compound & space group & case & method & remark & result \\
\hline
HfO2 & Pca2_1, No. 29 & pair made of substitutional nitrogen on the oxygen site and substitutional silicon on the hafnium site (N_O–Si_Hf), charge -1, at a 4-fold site of O, C1 symmetry, local vibrational mode: the 2nd highest of 3, mainly a stretch of O-Si & RPBE at r2SCAN's lattice & its lab check passed, but had no case like this; the structure may be metastable in r2SCAN & harmonic wavenumber 818 cm-1 \\
isolated Fe adatom at the A step of stepped Pd(111) (square microfacet) & - & - & DFT-PBEsol & the adatom is metastable, as it's lower once it enters or rearranges the surface & distance to the nearest Pd atom (at the step's foot) 2.40 Å; Bader charge (at the step's foot) 0.65 e; magnitude of its Hirshfeld spin moment (at the step's foot) 3.51 μB \\
CH3NCH2 adsorbed on Al/Cu-terminated θ-CuAl2(101) & - & - & optB88-vdW//rev-vdW-DF2 & the same calculation in rev-vdW-DF2 missed its lab check & adsorption energy (negative if bound) -1.64 eV; formation energy (against CH4(g), NH3(g) and H2(g)) 1.40 eV \\
the aqueous cleavage of the Si-N bond of Si(OH)F2-NHSiH3 (a cluster model of silicon nitride) by HF with H3PO4 & - & 3 further explicit waters, etchant at 1 mol/L, its parts already together, associative path & ωB97M-V/SMD//B3LYP-D4 & this method missed its lab check; ωB97M-V's Si-N barriers are far below those from measured etch rates & gas-phase electronic part of the Gibbs energy barrier at 25 °C -55.9 kJ/mol; continuum solvation part of the Gibbs energy barrier at 25 °C 35.2 kJ/mol; zero-point part of the Gibbs energy barrier at 25 °C 5.9 kJ/mol; thermal enthalpy part of the Gibbs energy barrier at 25 °C -0.7 kJ/mol; entropic (-TΔS) part of the Gibbs energy barrier at 25 °C 55.4 kJ/mol \\
m-ZrO2 & - & pair made of substitutional gallium on the zirconium site and an oxygen vacancy defect (Ga_Zr–Vac_O), charge +2, spin 1/2, on the O site with 3 Zr at a mean 2.09 Å, about C1 symmetry, nucleus: Zr with 7 O at 2.04 to 2.28 Å, 4.7 Å from the atom with the most spin & hybrid DFT (HSE06) & the isotropic part lacks core polarization & axial ⁹¹Zr hyperfine coupling b (A∥ = a + 2b) -1.29 MHz \\
α-cristobalite SiO2(101) surface with 4.9 single silanol groups per nm² & - & C atom (in C4H12NO3Si; bonded to 2 H, N and C; one of 2 alike) of the adsorbed product of the step O-SiH2(NEt2)* + O3 → O-SiH(NEt2)(OOOH)* (earlier: SiH2(NEt2)2 binds at O-H and loses NEt2 as HNEt2), adsorbed at a surface density of 0.61 × 10¹⁴ per cm² & HSE06 ΔSCF on r2SCAN+rVV10 geometries & its lab check passed, but had no case like this; the product may have lower forms & core-level C 1s binding energy (from the vacuum level of the adsorbate-free surface, calibrated to one measured line) 291.21 eV \\
Si3H8* → SiH3SiH2SiH2* + H* reaction on tmm-precovered (2.1 tmm/nm²) RuSi(110) of CsCl type with Ru/Si termination & - & 0.97 nm² cell, tmm: trimethylenemethane & rev-vdW-DF2 & not checked against measurements; an adsorbate has partly split; it may split as it lands; the surface itself rearranges & reaction energy (each species adsorbed separately) -0.20 eV \\
Al6Re & Cmcm, No. 63 & rhenium self-interstitial (Re_i) & r2SCAN + transition-state theory with r2SCAN vibrations & this method missed its lab check on diffusion in compounds; a lower path may exist & log10 of the defect's own diffusion coefficient in cm²/s at 300 °C (along b) -15.4 \\